Computed values

MgCd3S2Se2 (P3m1)
functional: DFT-PBEsol
remark: without LO-TO splitting
highest zone-center phonon frequency: 346 cm-1

PtSe2 (P-3m1), on the lattice of SnSe2
functional: rev-vdW-DF2
remark: without LO-TO splitting
highest zone-center phonon frequency: 214 cm-1